Computed values

Q: What does r²SCAN+rVV10 with HSE06 band edges give for LaCrO3(001) [Pnma] on CdP2(100) [Pna21]?
A: The valence band offset of LaCrO3 with respect to CdP2 is -1.42 eV and the conduction band offset of LaCrO3 with respect to CdP2 is 0.867 eV.

Task: estimate the r²SCAN+rVV10 result for CaPdF6(01-12) [R-3] covered by InF3(01-12) [R-3c].
Answer: ideal work of separation 1.17 J/m^2, closest atomic contact across the interface 2.16 Å and interface dipole potential -0.501 eV

Q: What does r²SCAN+rVV10 give for Fm-3m MgO(100) on I41/a ZrGeO4(001)?
A: The ideal work of separation is 0.981 J/m^2, the closest atomic contact across the interface is 1.91 Å and the interface dipole potential is -1.59 eV.

Task: estimate the r²SCAN+rVV10 result for Li2Te(111) [Fm-3m] covered by NbN(10-11) [P-6m2] (remark: this method failed a lab check: work of separation).
Answer: ideal work of separation 1.46 J/m^2